{"compound": "W2Mo2Se6TeS", "system": "sheet", "method": "MACE-MPA-0 (machine-learned potential)", "enthalpy of mixing from the two-dimensional end members WMoSe₃Te and WMoSe₃S of the same structure type [meV/atom]": -2.496}
{"compound": "GaAlAsSb(112̄0)", "space_group": "R3m", "system": "6.3 Å thin film", "method": "PBEsol+D3(BJ)", "remark": "doubtful", "vacuum work function [eV]": 4.9}
{"compound": "vacancy-ordered double perovskite Cs₂PtBr₆(110)", "space_group": "Fm3̄m", "system": "11.7 Å thin film", "method": "r2SCAN", "mean distance to the closest neighbouring atom [Å]": 2.769, "geometric slab thickness excluding atomic radii [Å]": 11.09, "min. internuclear distance [Å]": 2.481}
{"compound": "LaInO₃", "space_group": "R3̄c", "method": "SevenNet-0 (machine-learned potential)", "formation energy per atom [eV/atom]": -2.5}